TiSn2O4 in No. 135, bismuth on the titanium site (Bi_Ti), 1 in 4 / revTPSS (remark: doubtful) / total spin magnetic moment of the cell 0.352 Bohr magnetons / largest single-site spin moment (m_max) 0.034 Bohr magnetons
RbCsSiAs2 in No. 46, tin on the arsenic site (Sn_As) (8-fold site), 1 in 12 / PBEsol / total spin magnetic moment of the cell 1 Bohr magnetons / largest single-site spin moment (m_max) 0.237 Bohr magnetons
Cd2SSe in No. 156, phosphorus on the selenium site (P_Se), 1 in 9 / PBEsol (remark: doubtful) / total spin magnetic moment of the cell 0.499 Bohr magnetons / largest single-site spin moment (m_max) 0.087 Bohr magnetons
Ge3SiO8 in P2/m, In substituting for Si, 1 in 4 / PBE (remark: doubtful) / total spin magnetic moment of the cell 0.289 Bohr magnetons / largest single-site spin moment (m_max) 0.026 Bohr magnetons
Sn3SSe5 in No. 156, antimony on the tin site (Sb_Sn) (site 3 of 3), 1 in 12 / PBE+D3(BJ) (remark: doubtful: the moment doesn't fit the electron count, so bands are partly filled on this k-mesh) / total spin magnetic moment of the cell 0.555 Bohr magnetons / largest single-site spin moment (m_max) 0.054 Bohr magnetons
ZrHfO4 in No. 115, nitrogen on the oxygen site (N_O) (10-fold site), 3.12% N / LDA / total spin magnetic moment of the cell 1 Bohr magnetons / largest single-site spin moment (m_max) 0.409 Bohr magnetons
In7As6Sb in I-4m2, neutral In vacancy (site 4 of 4), 28-atom cell / r²SCAN (remark: doubtful) / total spin magnetic moment of the cell 0.427 Bohr magnetons / largest single-site spin moment (m_max) 0.042 Bohr magnetons
Nb3TaAl4O16 in No. 71, germanium on the aluminum site (Ge_Al) (site 1 of 2), 1 in 4 / LDA (remark: doubtful: the moment doesn't fit the electron count, so bands are partly filled on this k-mesh) / total spin magnetic moment of the cell 0.578 Bohr magnetons / largest single-site spin moment (m_max) 0.194 Bohr magnetons
VNa3O4 in No. 121, molybdenum on the vanadium site (Mo_V), under +2.4% of biaxial strain in the (001) plane, 1 in 4 / PBE / total spin magnetic moment of the cell 1 Bohr magnetons / largest single-site spin moment (m_max) 0.752 Bohr magnetons
Zn5S4Se in No. 8, neutral zinc vacancy (V_Zn) (site 5 of 5), 30-atom cell / PBEsol (remark: doubtful) / total spin magnetic moment of the cell 0.460 Bohr magnetons / largest single-site spin moment (m_max) 0.062 Bohr magnetons
willemite-II Si3N4, germanium on the nitrogen site (Ge_N), 1 in 16 / PBEsol / total spin magnetic moment of the cell 1 Bohr magnetons / largest single-site spin moment (m_max) 0.144 Bohr magnetons
NbTaY2O7N in No. 1, middle pair / PBEsol / total spin magnetic moment of the cell 2 Bohr magnetons / largest single-site spin moment (m_max) 1.132 Bohr magnetons / pair interaction energy (negative = attractive) -0.175 eV
Ga3InO6 in No. 8, nitrogen on the oxygen site (N_O) (site 1 of 6), 16.7% N / mBJ / total spin magnetic moment of the cell 1 Bohr magnetons / largest single-site spin moment (m_max) 0.621 Bohr magnetons
MoSSe in P-3m1, Cl substituting for S, 1 in 8 / LDA (remark: doubtful) / total spin magnetic moment of the cell 0.000 Bohr magnetons / largest single-site spin moment (m_max) 0.000 Bohr magnetons
Ga4SnSiO10 in Amm2, N substituting for O (site 2 of 6), 5% N / PBEsol / total spin magnetic moment of the cell 1 Bohr magnetons / largest single-site spin moment (m_max) 0.531 Bohr magnetons
B3N2P in No. 155, oxygen on the nitrogen site (O_N) (site 2 of 2), 1 in 12 / PBE+D3 (remark: doubtful) / total spin magnetic moment of the cell 0.346 Bohr magnetons / largest single-site spin moment (m_max) 0.036 Bohr magnetons